Computed values

1. ordered W<sub>0.5</sub>Mo<sub>0.5</sub>S<sub>1.5</sub>Te<sub>0.5</sub> in P2<sub>1</sub>/m: rVV10 (remark: without LO-TO splitting) highest optical phonon frequency at Γ 408 cm-1
2. trigonal Se in P3121, +2% uniaxial strain along [11-20]: r2SCAN+D3(BJ) electron effective mass 0.23 m0